Compound, Space group, System, Functional, Result
BaRuO3 (barium ruthenate), No. 186, "+3% (10-10) biaxial strain, out-of-plane dimension fixed", r2SCAN, average distance from each atom to its closest neighbor 2.149 angstrom; distance from oxygen to the closest atom in its first coordination shell 1.998 angstrom; first-shell O bond distance (max.) 2.028 angstrom
LaY5Sb6, C2/m, +3% shear strain between [100] and [010], r2SCAN, average distance from each atom to its closest neighbor 3.090 angstrom; distance from antimony to the closest atom in its first coordination shell 3.068 angstrom; first-shell Sb bond distance (max.) 3.229 angstrom